DFT results

We ran PBEsol on Ba2BO3Cl in P-3m1 and found that its incompressibility is 54 GPa.
When TiNbRu3Ga in Amm2 is calculated with PBEsol, the DOS near E_F (about ±0.2 eV) is 0.203 states/eV per atom, the Voigt–Reuss–Hill shear modulus is 111.7 GPa, the isotropic Young's modulus in the Voigt–Reuss–Hill (VRH) scheme is 290.4 GPa, the ν_H is 0.301, the longitudinal sound velocity v_l (polycrystalline) is 6.280 km s⁻¹ and the v_t (polycrystal) is 3.353 km s⁻¹.